Calculations on ZrCl (zirconium monochloride) in R$\bar{3}$m with optB88-vdW yield a mean carrier speed at the Fermi energy of 2.251 10⁵ m/s.

Calculations on dhcp lanthanum with WC (remark: doubtful) yield a mean carrier speed at the Fermi energy of 2.297 10⁵ m/s.

Calculations on TiS in P-6m2 with GGA-PBE yield a mean carrier speed at the Fermi energy of 2.294 10⁵ m/s.

With GGA-PBE, we obtain for face-centered cubic cadmium (remark: doubtful) a mean carrier speed at the Fermi energy of 13.52 10⁵ m/s.

With GGA-PBE, we obtain for NbVP$_2$ in Imm2 a mean carrier speed at the Fermi energy of 2.460 10⁵ m/s.

With r2SCAN meta-GGA, we obtain for Ag (silver) a mean carrier speed at the Fermi energy of 14.86 10⁵ m/s.

With BLYP, we obtain for Cu3Ni in Pm-3m (remark: doubtful) a mean carrier speed at the Fermi energy of 5.131 10⁵ m/s.

With GGA-PBEsol, we obtain for AuGaTe2 in P3m1 (remark: doubtful) a mean carrier speed at the Fermi energy of 3.557 10⁵ m/s.

Calculations on CrB-type calcium monosilicide in Cmcm with r2SCAN meta-GGA (remark: doubtful) yield a mean carrier speed at the Fermi energy of 3.606 10⁵ m/s.

With GGA-PBEsol, we obtain for TiCrSb$_2$ in P$\bar{3}$m1 a mean carrier speed at the Fermi energy of 2.319 10⁵ m/s, a G$_{Hill}$ of 52.06 GPa, a polycrystalline Young's modulus (Hill) of 132.8 GPa, an elastic stiffness c11 of 141.8 GPa, an elastic stiffness c12 of 75.04 GPa and an elastic stiffness c13 of 78.96 GPa.

With GGA-PBEsol, we obtain for B2 CoAl in Pm-3m (remark: doubtful) a mean carrier speed at the Fermi energy of 2.911 10⁵ m/s.

With GGA-PBEsol, we obtain for B2 NiMn in Pm$\bar{3}$m (remark: doubtful) a mean carrier speed at the Fermi energy of 3.301 10⁵ m/s.